Within r2SCAN + spin-orbit coupling, Cs$_{4}$As$_{2}$S$_{5}$ (No. 8) is found to have a valence spin splitting of 3 meV and a conduction spin splitting of 26 meV.
natisite-type Li$_{2}$TiSiO$_{5}$ was studied in r2SCAN + spin-orbit coupling, where its valence spin splitting equals 0.00 meV, its valence spin splitting coefficient α equals 0.00 eV Å, its conduction spin splitting equals 0.00 meV and its conduction spin splitting coefficient α equals 0.00 eV Å.
Within r2SCAN + spin-orbit coupling, Sr2SnF8 (Cm) is found to have a valence spin splitting of 2 meV and a conduction spin splitting of 0.00 meV.
BiP$_{3}$O$_{9}$ (No. 14) was studied in r2SCAN + spin-orbit coupling, where its valence spin splitting equals 0.00 meV, its valence spin splitting coefficient α equals 0.00 eV Å, its conduction spin splitting equals 0.00 meV and its conduction spin splitting coefficient α equals 0.00 eV Å.
Within r2SCAN + spin-orbit coupling, KGaOS (No. 26) is found to have a valence spin splitting of 0.00 meV and a conduction spin splitting of 0.00 meV.
Within r2SCAN + spin-orbit coupling, C$_{6}$H$_{7}$BrN$_{2}$O$_{2}$ (No. 43) is found to have a valence spin splitting of 0.00 meV and a conduction spin splitting of 0.00 meV.
Within r2SCAN + spin-orbit coupling, Bi$_{3}$O$_{2}$S$_{3}$ (No. 139) is found to have a valence spin splitting of 0.00 meV, a valence spin splitting coefficient α of 0.00 eV Å, a conduction spin splitting of 0.00 meV and a conduction spin splitting coefficient α of 0.00 eV Å.
BaPdO$_{3}$ (No. 12) was studied in r2SCAN + spin-orbit coupling, where its valence spin splitting equals 0.00 meV, its valence spin splitting coefficient α equals 0.00 eV Å, its conduction spin splitting equals 0.00 meV and its conduction spin splitting coefficient α equals 0.00 eV Å.
RbTlSbF$_{5}$ (No. 63) was studied in r2SCAN + spin-orbit coupling, where its valence spin splitting equals 0.00 meV, its valence spin splitting coefficient α equals 0.00 eV Å, its conduction spin splitting equals 0.00 meV and its conduction spin splitting coefficient α equals 0.00 eV Å.
Within r2SCAN + spin-orbit coupling, Ba2ZnZrTe5 (Cmc21) is found to have a valence spin splitting of 0.00 meV, a valence spin splitting coefficient α of 0.21 eV Å, a conduction spin splitting of 0.00 meV and a conduction spin splitting coefficient α of 0.20 eV Å.
CsKIn$_{2}$I$_{8}$ (No. 148) was studied in r2SCAN + spin-orbit coupling, where its valence spin splitting equals 0.00 meV, its valence spin splitting coefficient α equals 0.00 eV Å, its conduction spin splitting equals 0.00 meV and its conduction spin splitting coefficient α equals 0.00 eV Å.
monoclinic C3H3F3LiNO3S (P21/c) was studied in r2SCAN + spin-orbit coupling, where its valence spin splitting equals 0.00 meV, its valence spin splitting coefficient α equals 0.00 eV Å, its conduction spin splitting equals 0.00 meV and its conduction spin splitting coefficient α equals 0.00 eV Å.
C6H10O3 (P32) was studied in r2SCAN + spin-orbit coupling, where its valence spin splitting equals 0.00 meV and its conduction spin splitting equals 0.00 meV.
Within r2SCAN + spin-orbit coupling, Ti3Au4Sn4 (I-42m) is found to have a valence spin splitting of 0.00 meV, a valence spin splitting coefficient α of 0.21 eV Å, a conduction spin splitting of 21 meV and a conduction spin splitting coefficient α of 0.23 eV Å.
Within r2SCAN + spin-orbit coupling, C$_{7}$H$_{6}$FNO$_{4}$ (No. 15) is found to have a valence spin splitting of 0.00 meV, a valence spin splitting coefficient α of 0.00 eV Å, a conduction spin splitting of 0.00 meV and a conduction spin splitting coefficient α of 0.00 eV Å.
Within r2SCAN + spin-orbit coupling, FrY(CO$_{3}$)$_{2}$ (No. 15) is found to have a valence spin splitting of 0.00 meV, a valence spin splitting coefficient α of 0.00 eV Å, a conduction spin splitting of 0.00 meV and a conduction spin splitting coefficient α of 0.00 eV Å.